DFT results

reaction of the F⁻ anion with the silicon nitride model compound Si(OH)3-NH2 to break the Si–N bond under aqueous conditions, 2 additional explicit water molecules, 1 M etchant, associative mechanism by r2SCAN-D4/SMD//B3LYP-D4 (remark: this method missed its lab check; ωB97M-V's Si-N barriers are far below those from measured etch rates) → Gibbs energy of activation at 25 °C taken as the largest increase from the reactants or any preceding minimum 35.4 kJ mol⁻¹, common logarithm of the transition-state theory (TST) rate per bond per second in 1 molar etchant at 25 °C 6.6
aqueous oxidation of the Si-H bond of Si(OSiH3)3-H (a cluster model of silicon's native oxide) by peracetic acid, microsolvated by 3 additional H2O, c(etchant) = 1 mol/L, oxidation in multiple steps by LC-ωPBE-D3(BJ)/SMD//B3LYP-D4 (remark: this method missed its lab check) → Gibbs energy of activation at 25 °C taken as the largest increase from the reactants or any preceding minimum 126.7 kJ mol⁻¹, common logarithm of the transition-state theory (TST) rate per bond per second in 1 molar etchant at 25 °C -9.4
the aqueous cleavage of the Zn-O bond of Zn(OH)(H2O)2-OIn(OH)2(H2O) (a cluster model of an oxide of In, Ga, Zn or Sn, such as IGZO or ITO) by HCl, 3 further explicit waters, etchant at 1 mol/L, its parts already together, a path on which the metal first binds the new group by ωB97M-V/C-PCM//B3LYP-D4 (remark: this method missed its lab check; the metal has fewer neighbors than in many solids, so may react far more easily than its film; the metal may hold too few waters; ωB97M-V's barriers on metals are below measured ones; forms with a further bridge, which can be much lower, were left out) → Gibbs energy of activation at 25 °C taken as the largest increase from the reactants or any preceding minimum 22.7 kJ mol⁻¹, lg(k/s⁻¹) per bond from Eyring theory at 25 °C and c(preassociated etchant) = 1 mol/L 8.8
reaction SiHF2-SiH3 + HF2⁻ (Si-Si cleavage, aqueous, Si cluster model), 3 additional explicit water molecules, 1 M etchant, associative mechanism by ωB97M-V/C-PCM//B3LYP-D4 (remark: this method missed its lab check) → Gibbs energy of activation at 25 °C taken as the largest increase from the reactants or any preceding minimum 66.0 kJ mol⁻¹, common logarithm of the transition-state theory (TST) rate per bond per second in 1 molar etchant at 25 °C 1.2